Calculated properties

Q: What does DFT (PBEsol) give for RhSn4 (Ccce)?
A: The volume is 22.7 Å³ per atom.